NaZn(CO3)(OH) in Pc, #7
functional: DFT-r2SCAN
average volume per atom: 10.5 A^3/atom

LaAg8Zn4 in I4/mmm
functional: DFT-r2SCAN
average volume per atom: 17.7 A^3/atom

Li2ZnSnS4 in Pc
functional: DFT-r2SCAN
average volume per atom: 21.4 A^3/atom

Ba2CaAl2As4 in C2/m, #12
functional: r²SCAN+rVV10
average volume per atom: 26.7 A^3/atom